| Crystal | System | Method | Remark | Gibbs energy change at 25 °C on going from the structure at the foot of the ωB97M-V barrier to the one at its top [kJ mol⁻¹] |
|---|---|---|---|---|
| aqueous oxidation of the Si-Si bond of SiH2(NH2)-SiH3 (a cluster model of silicon-rich nitride) by H2O2 | 3 extra explicit H2O, [etchant] = 1 M, multistep oxidation pathway | B3LYP-D4/C-PCM | this method missed its lab check; probably overstates the barrier, as another protonated group would leave first | 47.4 |
| the aqueous cleavage of the Si-Si bond of SiH2(SiH3)-SiH3 (a cluster model of silicon) by F⁻ | 4 further explicit waters, etchant at 1 mol/L, associative path | B3LYP-D4/C-PCM | this method missed its lab check | 120.0 |
| reaction of F⁻(aq) with the low-k SiOCH model cluster Si(OH)3-CH3 that breaks the Si–C bond | etchant 1 mol dm⁻³, 1 additional explicit solvent water, associative mechanism | B3LYP-D4/C-PCM | this method missed its lab check; B3LYP-D4 and ωB97M-V disagree, so the saddle may be misplaced; with so few waters the barrier may be far off | 171.2 |
| Ge-Si bond oxidation by H2O2 + H3O⁺ (aqueous, GeH2(SiH3)-SiH3 cluster as a model for SiGe) | extra explicit H2O: 3, etchant: 1 M and preassociated, oxidation: single-step | B3LYP-D4/C-PCM | this method missed its lab check; ωB97M-V's barriers for Ge and SiGe are far above those from measured etch rates | 125.8 |
| cleavage of the Ge–Si bond by aqueous HF2⁻ in the GeH2(SiH3)-SiH3 cluster model of SiGe | direct mechanism with no adduct intermediate, 6 additional explicit waters, etchant concentration 1 mol/L | B3LYP-D4/C-PCM | this method missed its lab check; ωB97M-V's barriers for Ge and SiGe are far above those from measured etch rates | 170.0 |
| breaking of the Si–C bond in Si(OH)3-CH2Si(OH)3 (model cluster for SiC or SiCO) by aqueous HF | 3 additional explicit water molecules, 1 M etchant, associative mechanism | B3LYP-D4/C-PCM | this method missed its lab check | 146.5 |
| oxidation by aqueous H2O2 plus HF of the Si-Si back bond of SiH2-Si on an edge of an H-capped Si10 cluster ((100) model) | extra explicit H2O: 3, etchant: 1 M and preassociated, oxidation: single-step | B3LYP-D4/C-PCM | this method missed its lab check | 125.1 |
| cleavage of the Si–O bond by aqueous OH⁻ in the Si(OSiH3)(OH)2-OSiH3 cluster model of SiO2 | 2 additional explicit water molecules, 1 M etchant, associative mechanism | B3LYP-D4/C-PCM | this method missed its lab check | 70.3 |
| the aqueous cleavage of the Si-Si bond of SiH(OSiH3)2-SiH3 (a cluster model of silicon's native oxide) by OH⁻ with N(CH3)4⁺ | 3 further explicit waters, etchant at 1 mol/L, its parts already together, associative path | B3LYP-D4/C-PCM | this method missed its lab check | 37.4 |
| Ge–Ge bond oxidation in GeH2(GeH3)-GeH3 (a germanium cluster model) by H2O2 in aqueous solution | single-step oxidation, etchant concentration 1 mol L⁻¹, no added explicit H2O | B3LYP-D4/C-PCM | this method missed its lab check; a closed shell was kept, though an open one is lower; B3LYP-D4 and ωB97M-V disagree, so the saddle may be misplaced; ωB97M-V's barriers for Ge and SiGe are far above those from measured etch rates | 143.2 |
| the aqueous cleavage of the Si-O bond of Si(CH3)(OH)2-OSiH3 (a cluster model of a low-k organosilicate) by HF | 1 further explicit water, etchant at 1 mol/L, associative path | B3LYP-D4/C-PCM | this method missed its lab check | 97.6 |
| aqueous cleavage of the Si-O bond of Si(OH)-O at a corner of the cube Si8O12, whose other corners bear H (a cluster model of SiO2) by acid hydrolysis with H3O⁺ | 3 additional explicit water molecules, 1 M etchant, associative mechanism | B3LYP-D4/C-PCM | this method missed its lab check; probably too high, as the hydronium must stay beside the bond | 103.3 |
| Si-O bond rupture in Si(OH)3-OH induced by OH⁻ in aqueous solution | 2 additional explicit water molecules, 1 M etchant, associative mechanism | B3LYP-D4/C-PCM | this method missed its lab check | 57.1 |
| aqueous cleavage of the Si-H bond of SiH(NH2)2-H (a cluster model of hydrogen-rich nitride or polysilazane) by water | associative mechanism, in pure water, 3 extra water molecules treated explicitly | B3LYP-D4/C-PCM | this method missed its lab check; another path, with a much lower barrier, may be taken instead | 67.8 |
| cleavage of the Si–O bond by aqueous HF2⁻ in the SiF3-OSi(OH)3 cluster model of SiO2 | 6 additional explicit water molecules, 1 M etchant, associative mechanism | B3LYP-D4/C-PCM | this method missed its lab check | 28.5 |
| Si-H bond scission in SiH2(NH2)-H by HF2⁻ in aqueous solution, as a model of hydrogen-rich nitride or polysilazane | 3 additional explicit water molecules, 1 M etchant, associative mechanism | B3LYP-D4/C-PCM | this method missed its lab check; probably overstates the barrier, as another protonated group would leave first | 86.5 |
| acid-assisted hydrolytic rupture of the Si–Br bond in Si(SiH3)3–Br (a cluster mimicking halogen-etched silicon) by the H3O⁺ ion in aqueous media | 4 additional explicit water molecules, 1 M etchant, associative mechanism | B3LYP-D4/C-PCM | this method missed its lab check; rough, as its top isn't a saddle; probably too high, as the hydronium must stay beside the bond | 58.7 |
| aqueous-phase Si–F hydrolysis of Si(OH)3-F by H2O | associative mechanism, in pure water, 6 extra water molecules treated explicitly | B3LYP-D4/C-PCM | this method missed its lab check | 52.2 |
| the aqueous cleavage of the Ge-Ge bond of Ge(OH)F2-GeH3 (a cluster model of germanium) by F⁻ | 3 further explicit waters, etchant at 1 mol/L, associative path | B3LYP-D4/C-PCM | this method missed its lab check; B3LYP-D4 and ωB97M-V disagree, so the saddle may be misplaced; ωB97M-V's barriers for Ge and SiGe are far above those from measured etch rates | 175.7 |
| hydrolysis of the Al–N bond in the AlN cluster model Al(OH)F(H2O)-NHAl(OH)2(H2O) by H2O in aqueous solution | +3 explicit H2O, pure H2O, hydrolysis | B3LYP-D4/C-PCM | this method missed its lab check; the metal has fewer neighbors than in many solids, so may react far more easily than its film; the metal may hold too few waters; ωB97M-V's barriers on metals are below measured ones; forms with a further bridge, which can be much lower, were left out | 48.0 |
| aqueous H3PO4 attack breaking the Si-O bond of Si(CH2OH)(OH)2-OSiH3 (cluster model of a low-k dielectric film or a silane monolayer) | 3 additional explicit water molecules, 1 M etchant, associative mechanism | B3LYP-D4/C-PCM | this method missed its lab check | 65.4 |
| aqueous cleavage of the Si-O bond of Si(CH3)2-O in the ring Si(CH3)2O(SiH2O) (a cluster model of a low-k organosilicate) by water (helped by H3PO4) | 3 additional explicit water molecules, 1 M etchant, associative mechanism | B3LYP-D4/C-PCM | this method missed its lab check | 38.3 |
| the aqueous cleavage of the Si-Si bond of SiH(OSiH3)(SiH3)-SiH3 (a cluster model of silicon's native oxide) by NH2O⁻ | 3 further explicit waters, etchant at 1 mol/L, associative path | B3LYP-D4/C-PCM | this method missed its lab check | 42.7 |
| Ti–O bond-breaking reaction in the etching of TiO2 by aqueous HF2⁻ with NH4⁺, modeled by the Ti(OH)3-OTi(OH)3 cluster | via initial addition of the incoming ligand to the metal, 1 M etchant as a preformed complex, 3 added explicit waters | B3LYP-D4/C-PCM | this method missed its lab check; B3LYP-D4 and ωB97M-V disagree, so the saddle may be misplaced; the metal has fewer neighbors than in many solids, so may react far more easily than its film; the metal may hold too few waters; ωB97M-V's barriers on metals are below measured ones; forms with a further bridge, which can be much lower, were left out | 8.1 |
| hydrolysis of the Sc–O bond in the Sc2O3 cluster model Sc(OH)F(H2O)-OSc(OH)2(H2O) by H2O in aqueous solution | +3 explicit H2O, pure H2O, hydrolysis | B3LYP-D4/C-PCM | this method missed its lab check; the metal has fewer neighbors than in many solids, so may react far more easily than its film; the metal may hold too few waters; ωB97M-V's barriers on metals are below measured ones; forms with a further bridge, which can be much lower, were left out | 34.2 |
| the aqueous cleavage of the Ge-N bond of GeF3-NH2 (a cluster model of the oxidised surface of a nitride of Ge) by F⁻ | 3 further explicit waters, etchant at 1 mol/L, associative path | B3LYP-D4/C-PCM | this method missed its lab check | 73.2 |
| Si-H bond of Si(SiH3)2(OH)-H, a model cluster for silicon, oxidized by aqueous H2O2 in the presence of NH3 | stepwise oxidation by 1 molar preassociated etchant with 3 added explicit waters | B3LYP-D4/C-PCM | this method missed its lab check | 87.0 |
| aqueous cleavage of the Si-Sb bond of SiH2(OH)-SbH2 (a cluster model of antimony-doped silicon) by HF with H3O⁺ | with 3 extra water molecules treated explicitly, 1 mol L⁻¹ preassembled etchant, via an associative pathway | B3LYP-D4/C-PCM | this method missed its lab check | 92.5 |
| F⁻-mediated splitting of SiF3-NHCH3 (SiCN model cluster) at its Si–N bond under aqueous conditions | 3 additional explicit water molecules, 1 M etchant, associative mechanism | B3LYP-D4/C-PCM | this method missed its lab check; ωB97M-V's Si-N barriers are far below those from measured etch rates | 50.7 |
| Si–O bond scission in aqueous Si(OSiH3)2(OH)-OH, a molecular model of SiO2, by H2O with the aid of H3PO4 | 3 additional explicit water molecules, 1 M etchant, associative mechanism | B3LYP-D4/C-PCM | this method missed its lab check | 80.3 |
| acetic acid-assisted hydrolysis of the Si-N bond of Si(NHSiH3)2F-NHSiH3 (a cluster model of silicon nitride) in aqueous solution | 3 additional explicit water molecules, 1 M etchant, associative mechanism | B3LYP-D4/C-PCM | this method missed its lab check; ωB97M-V's Si-N barriers are far below those from measured etch rates | 47.1 |
| the aqueous cleavage of the Si-N bond of Si(NH2)F2-N(SiH3)2 (a cluster model of silicon nitride) by HF with HCl | 3 further explicit waters, etchant at 1 mol/L, its parts already together, associative path | B3LYP-D4/C-PCM | this method missed its lab check; a structure keeps a stray imaginary mode; probably overstates the barrier, as another protonated group would leave first; ωB97M-V's Si-N barriers are far below those from measured etch rates | 26.3 |